Computed values

| crystal | symmetry | case | functional | remark | result |
|---|---|---|---|---|---|
| wurtzite AlN | - | B–N complex (B(Al)–N(i)), ground-state structure at each charge state q | DD-r²SCAN | not checked against measurements | lowest principal value of the elastic dipole (positive if it expands the crystal) (charge -1, Fermi level at the valence band top) -8.4 eV; middle principal value of the elastic dipole (positive if it expands the crystal) (charge -1, Fermi level at the valence band top) -2.0 eV; highest principal value of the elastic dipole (positive if it expands the crystal) (charge -1, Fermi level at the valence band top) 14.4 eV |
| HfO2 | Pca2_1, #29 | interstitial Si atom (Si(i)), in the lowest-energy configuration along its migration path | hybrid DFT (HSE06) | a rival form or path lies close; not checked against measurements | lowest principal value of the elastic dipole (positive if it expands the crystal) (charge 0) 5.3 eV; middle principal value of the elastic dipole (positive if it expands the crystal) (charge 0) 20.4 eV; highest principal value of the elastic dipole (positive if it expands the crystal) (charge 0) 28.4 eV |
| 4H-SiC | - | Be substitutional on Si (BeSi), ground-state structure at each charge state q | DD-r²SCAN | the spin is unsure; not checked against measurements | lowest principal value of the elastic dipole (positive if it expands the crystal) (charge 0) -2.6 eV; middle principal value of the elastic dipole (positive if it expands the crystal) (charge 0) -0.9 eV; highest principal value of the elastic dipole (positive if it expands the crystal) (charge 0) 3.1 eV |
| wurtzite GaN | - | Ag substitutional on Ga (AgGa), ground-state structure at each charge state q | DD-r²SCAN | not checked against measurements | lowest principal value of the elastic dipole (positive if it expands the crystal) (charge -1, Fermi level at the valence band top) 8.7 eV; middle principal value of the elastic dipole (positive if it expands the crystal) (charge -1, Fermi level at the valence band top) 11.5 eV; highest principal value of the elastic dipole (positive if it expands the crystal) (charge -1, Fermi level at the valence band top) 11.5 eV |